Q: What does r²SCAN give for defect chalcopyrite cadmium gallium selenide (-3% biaxial (001) strain at constant perpendicular cell length)?
A: The directional harmonic mean hole mass ⟨1/m_h*⟩⁻¹ is 0.321 m₀, the elastic strain energy is 13.61 meV/atom and the mean in-plane stress σ_∥ (positive = tensile) is -2.805 GPa.

Experiment gives unstrained AlSb (sphalerite, F-43m) a band gap of 1.6 eV (298 K).
Q: What does B3LYP give for AlSb (aluminum antimonide) [F-43m] (+3% strain applied along the [001] axis)?
A: The calculated energy gap is 2.3 eV.

Task: estimate the PBE+D3(BJ) result for brucite MgH2O2 [P-3m1] (+4.5% shear strain between [0001] and [1-100]).
Answer: calculated smallest valence-to-conduction band gap at the same k-point 4.516 eV

Q: What does optB88-vdW give for Ag4VO4 [I-4] (remark: doubtful)?
A: The electronic density of states near the Fermi level (within about 0.2 eV) is 0.203 states/eV per atom.

Task: estimate the PET-OMat-S (machine-learned potential) result for CuGaSTe [Pm].
Answer: incompressibility 21 GPa

Task: estimate the MACE-MPA-0 (machine-learned potential) result for Ti2NbTa2C5 [R3m] (+1% biaxial (10-10) strain at constant perpendicular cell length).
Answer: elastic strain energy 4.992 meV/atom and mean in-plane stress σ_∥ (positive = tensile) 7.194 GPa

Q: What does PBE+D3(BJ) give for 1T-SnSe2 [P-3m1] (+1% uniaxial strain along [11-20]) (remark: without LO-TO splitting)?
A: The maximum zone-center phonon frequency (no LO-TO splitting) is 238 1/cm.

Q: What does CHGNet 0.3.0+D3(BJ) (machine-learned potential) give for β-lead(II) oxide (+6.75% shear deformation between [001] and [100])?
A: The elastic strain energy is 1.830 meV/atom and the τ is 0.469 GPa.

Task: estimate the GGA-PBEsol result for Ag2NiSn [P4/nmm] (+3% biaxial strain in the (110) plane, other dimensions held).
Answer: mean nearest-neighbour distance 2.738 Å, shortest center-to-vertex distance in the Ni coordination polyhedron 2.630 Å and longest Ni bond length in the first coordination shell 3.025 Å

Task: estimate the MACE-MPA-0 (machine-learned potential) result for RbAu3S2 [C2/m].
Answer: modulus of rigidity (Hill average) 6.58 GPa, modulus of elasticity (Hill average) 17.00 GPa, Poisson's ratio from the Hill-averaged bulk and shear moduli 0.293, polycrystalline longitudinal elastic wave velocity v_l 1.819 km/s, v_t (polycrystal) 0.985 km/s and θ_D^el 105.0 K

Task: estimate the GGA-PBEsol result for BaHfGe2Cl [Cc] (+1.2% uniaxial strain along [100]).
Answer: atomic volume 26 Å^3/atom

Task: estimate the GGA-PBE result for Pb2Ge [Fm-3m].
Answer: electronic density of states near the Fermi level (within about 0.2 eV) 0.290 states/eV per atom and avg. Fermi velocity v_F 7.421 10⁵ m/s

Task: estimate the GGA-PBEsol result for Cd3ZnSe4 [P3m1] (+4.5% strain applied along the [11-20] axis).
Answer: calculated energy gap 0.5 eV

Q: What does LDA give for Al2PAs [P3m1] (+2.4% (0001) biaxial strain)?
A: The calculated smallest valence-to-conduction band gap at the same k-point is 1.376 eV.

Task: estimate the rev-vdW-DF2 result for NbW3Se5Te3 [Cm] (+1% (100) biaxial strain) (remark: doubtful).
Answer: electronic density of states near the Fermi level (within about 0.4 eV) 0.307 states/eV per atom

Task: estimate the AM05 result for TaZrCN [R3m].
Answer: electronic density of states near the Fermi level (within about 0.2 eV) 0.294 states/eV per atom and avg. Fermi velocity v_F 7.658 10⁵ m/s

Q: What does HSE06@PBE give for Mo4SSe7 [P3m1]?
A: The calculated energy gap is 1.0 eV.

Q: What does GW (G0W0 from PBE) give for MgS2 [R-3m] (input structure in space group R-3m)?
A: The calculated energy gap is 2.3 eV.

Q: What does GGA-PBEsol give for Sc3GaN4 [R-3m] (-2.4% (0001) biaxial strain)?
A: The a is 3.062 Å, the unit cell dimension c is 30.60 Å, the density is 5.226 g/cm³, the mean nearest-neighbour distance is 2.170 Å, the shortest center-to-vertex distance in the Sc coordination polyhedron is 2.187 Å and the longest Sc bond length in the first coordination shell is 2.203 Å.

Q: What does r²SCAN+rVV10 give for HfSiCSn [R3m]?
A: The electronic density of states near the Fermi level (within about 0.2 eV) is 0.512 states/eV per atom and the avg. Fermi velocity v_F is 3.648 10⁵ m/s.

Q: What does GGA-PBE give for TiTaAl2 [P4/mmm]?
A: The ρλ product along [001] is 10.82 10⁻¹⁶ Ω m².

Q: What does LDA give for TiAl (titanium aluminide) [P-6m2] (-0.8% (11-20) biaxial strain)?
A: The electronic density of states near the Fermi level (within about 0.2 eV) is 1.309 states/eV per atom and the avg. Fermi velocity v_F is 2.864 10⁵ m/s.

Task: estimate the CHGNet 0.3.0 (machine-learned potential) result for WNbO4 [Cmmm] (remark: doubtful: it relaxed to a cell whose proportions differ from the given one's by over 8%).
Answer: atomic volume 13 Å^3/atom

Task: estimate the LDA result for AuO2 (gold dioxide) [Cmcm] (+3% (001) biaxial strain) (remark: doubtful: it relaxed to a cell whose proportions differ from the given one's by over 8%).
Answer: elastic strain energy 16.82 meV/atom and mean in-plane stress σ_∥ (positive = tensile) 7.263 GPa